Computed values

With DD-RSH-CAM, we obtain for silicon substituting for germanium in ordered GeSe0.75S0.25 [P-1] (an ordered alloy, on the 2i site with 1 S + 2 Se neighbours at a mean 2.53 Å) a nearest-neighbour Si–S distance, charge state 0 of 2.29 Å and a distance of the Si atom from the lattice site, charge 0 of 0.09 Å.